Ra4CaCu2O6(CO3) (space group Amm2); r2SCAN+U (remark: Its Cu is formally divalent, but has no moment here. Opposed spins weren't tried, and may lie lower and have a far wider gap, so this state and its values may be false); magnetic moment per atom 0.00 Bohr magnetons per atom